Hf2ZrTiO8 (#21); PBE; mean distance from Ti to its 6 nearest neighbours: 1.999 Å
SiSn(0001) slab (#187), 14.1 Å film, hydrogen-capped; PBE; surface energy relative to the bulk and H2 molecules: 0.416 J/m²